Simulation summary

- β-Ga2O3 (C2/m) with Ge on 4.17% of the Ga sites (1.6×10²¹ cm⁻³), periodic array of neutral dopants, site beside 4 O, at the undoped r2SCAN lattice, site symmetry m, no spin-orbit coupling: LAK on r2SCAN geometries (remark: the same calculation in HSE06 missed its lab check; another form is close in energy, and other methods may prefer it) optical effective mass along a (undoped host with as many electrons in rigid bands) 0.498 m_e, optical effective mass along b (undoped host with as many electrons in rigid bands) 0.478 m_e, optical effective mass normal to a and b (undoped host with as many electrons in rigid bands) 0.475 m_e
- gas-phase dissociation Mo(NtBu)Br2 → Mo(NtBu)Br + Br: ωB97M-V//ωB97X-D3(BJ) (remark: not checked against measurements) bond dissociation energy at 0 K 3.57 eV
- gas-phase electron-impact dissociative ionization SnH(NH2)2 + e⁻ → NH2⁺ + SnH(NH2) + 2e⁻: B2GP-PLYP-D3(BJ)//ωB97X-D3(BJ) (remark: not checked against measurements) thermochemical threshold energy at 0 K 12.59 eV
- gas-phase conversion of Ga(CH3)3 to Ga(SiHCl2)(CH3)2 via silylation by SiH2Cl2 with release of CH4: transition-state theory with Eckart tunneling on ωB97M-V//ωB97X-D3(BJ) (remark: not checked against measurements) log10 of the reaction probability per collision (100 °C, high-pressure limit) -24.6, log10 of the reaction probability per collision (200 °C, high-pressure limit) -20.6, log10 of the reaction probability per collision (300 °C, high-pressure limit) -17.9, log10 of the reaction probability per collision (400 °C, high-pressure limit) -16.0
- wurtzite Zn0.67Mg0.33O with Ca on 8.33% of the cation sites, stress-free, one quasi-random Zn28Mg16Ca4O48 cell, single domain: r2SCAN+rVV10 clamped-ion piezoelectric constant e33 -0.44 C/m², internal-strain part of the piezoelectric constant e33 2.08 C/m², clamped-ion elastic constant C33 271 GPa
- H2O adsorbate on a clean TiN(100) substrate, coverage 0.86 × 10¹⁴ cm⁻², molecular state: vdW-DF2 (remark: the same calculation in r2SCAN+rVV10 missed its lab check) adsorption energy (negative if bound) -0.56 eV
- Si (silicon) in No. 227, ordered alloy with In substituting for 1 of 16 Si atoms, Si15In (F-43m), uncharged cell, stretched in the [111] direction with all other strains free to relax: RPBE (remark: not checked against measurements; earlier instabilities weren't tested) ideal tensile strength (first peak of the true stress) 15.1 GPa, engineering tensile strain at the peak stress 16.4 %, change in the ideal tensile strength from the pure host's -18.0 %
- Pca2_1 ZrO2 (001) slab in vacuum (6 cation layers), polar axis c, 1×2 cell, with 2 × (OH⁻ added on the positive face and H⁺ added on the negative face), doped with 2 N for O and 1 O vacancy per 53 Å² cell, dopants in the outermost cation layer at the polarization's negative face: r2SCAN+rVV10 (remark: not checked against measurements) mean number of cations bound to N 4, mean bond length of N 2.190 Å, mean Bader charge of N -1.73 e, mean number of cations bound to NH2 2, mean bond length of NH2 2.34 Å, mean Bader charge of NH2 -0.63 e
- a shorted capacitor of wurtzite AlN (0001) between W(110) electrodes, 10 cation planes thick, bcc W strained to fit the film, abrupt single-domain model: r2SCAN+rVV10 (remark: this method missed its lab check; includes any change in the interface's bonding) change in the electron barrier on polarization switching (pointing away from the electrode minus toward it) -0.88 eV, change in the electron barrier on polarization switching (pointing away from the electrode minus toward it, scaled to a thick film) -0.86 eV, effective screening length -0.028 Å
- a-InGaZnO4 (cooling rate 3 K/ps), O atom (bonded to 1 In, 1 Ga and 2 Zn; 2.87 Å from the defect) at an O vacancy holding two H (charge +2; as one H on metal and a hydroxyl; the missing O was bonded to 3 Ga; nearest metals Ga at 1.6 Å, Ga at 2.1 Å, Ga at 2.7 Å, Ga at 2.9 Å and In at 3.4 Å): r²SCAN (remark: not checked against measurements; a learned potential made the glass; includes a lasting rearrangement of the glass; without the cell's charged background, about 0.2 eV higher per unit of positive charge; with the core hole its sign may differ) initial-state O 1s binding-energy shift (relative to its element's mean in the defect-free film) 0.14 eV, initial-state O 1s binding-energy shift (relative to the same atom without the defect) -0.03 eV
- NH2 on bare tetragonal rutile TiO2(110), coverage 0.87 × 10¹⁴ cm⁻², molecular state: ωB97M-V//r2SCAN+rVV10 (remark: not checked against measurements; depends on the slab's thickness) adsorption energy (negative if bound) -1.23 eV
- hydrogenated amorphous silicon (a-Si:H) containing 10% hydrogen (H12Si108 supercell), one HF molecule, energetically preferred site in one glass model, centered 2.31 Å from the nearest atom of the unperturbed network, closest approach H–H at 1.51 Å: rev-vdW-DF2 on r2SCAN+rVV10 geometries (remark: not checked against measurements; a learned potential made the glass; for the intact gas, which may also react with the glass) solution energy (from the free gas, negative if bound) -0.32 eV